First-principles data

At the r²SCAN level, monoclinic K4SiCN4 (C2/m, no. 12) shows an E_f of -0.4 eV atom⁻¹.
According to r²SCAN, cubic Mg4ZnCd3Hg4 (P-43m, no. 215) has an E_f of 0.0 eV atom⁻¹.
According to r²SCAN, monoclinic Cu2HgGeTe2SSe (Cm, no. 8) has an E_f of -0.2 eV atom⁻¹.
According to PBEsol, trigonal InFeVBr6 (P312, no. 149) (remark: not the ground state) has an E_f of -0.8 eV atom⁻¹.
According to LDA, trigonal KNaTeBr6 (P312, no. 149) has an E_f of -1.2 eV atom⁻¹.
At the MACE-MPA-0 (machine-learned potential) level, Ca2AuZn3 (R-3m) shows an E_f of -0.4 eV atom⁻¹.
According to PET-MAD-S 1.6 (machine-learned potential), monoclinic IrSiS (P21/c, no. 14) has an E_f of -0.7 eV atom⁻¹.
At the PBEsol level, rhombohedral Ga7P3As2Sb2 (R3m, no. 160) shows an E_f of -0.2 eV atom⁻¹.